Within vdW-DF3-opt2, bismuth-I is found to have an elastic constant C33 of 37.7 GPa, an elastic constant C44 of 14.8 GPa and an elastic constant C66 of 26.0 GPa. In the lab, it shows a C33 of 38.2 GPa (single crystal, 295 K), a C44 of 11.3 GPa (single crystal, 293 K, ultrasonic) and a C66 of 19.4 GPa (single crystal, 301 K).

Within r2SCANh, B2 AgMg is found to have an elastic constant C33 of 85.6 GPa, an elastic constant C44 of 53.2 GPa and an elastic constant C66 of 53.2 GPa. Experiment gives it a C44 of 48 GPa (B2, single crystal, 298 K).

filled skutterudite CeOs4P12 was studied in vdW-DF3-opt2, where its elastic constant C33 equals 349 GPa, its elastic constant C44 equals 118 GPa and its elastic constant C66 equals 118 GPa.

zinc blende gallium antimonide was studied in RPBE, where its elastic constant C33 equals 67.0 GPa, its elastic constant C44 equals 35.0 GPa and its elastic constant C66 equals 35.0 GPa. Measurements on it find a C44 of 43.16 GPa (single crystal, 298 K).